β-Si₃N₄ (space group P6₃/m), Mg_Si–Al_Si pair, charge 0, spin 1/2, about C1 symmetry, nucleus: N with 2 Si at 1.63 to 1.66 Å and 1 Mg at 1.92 Å, 3.07 Å from the atom with the most spin by r2SCAN on HSE06 geometries -> ¹⁴N NQCC 1.29 MHz, atomic spin population (Voronoi partitioning) 0.043 electrons
Si, point defect Bᵢ, defect charge of -1 by HSE06 (remark: rough, as its electronic state depends on the k-points) -> distance between B and its nearest Si neighbour 1.93 angstrom, radial force constant of the shortest B–Si pair 12.5 eV/Å², B–Si distance to the 2nd nearest Si atom 2.00 angstrom, B–Si stretching force constant for the 2nd nearest Si atom 10.0 eV/Å², B–Si distance (3rd to 4th nearest Si atoms) 2.07 angstrom, B–Si bond-stretching force constant k (3rd–4th closest Si atoms) 5.2 eV/Å²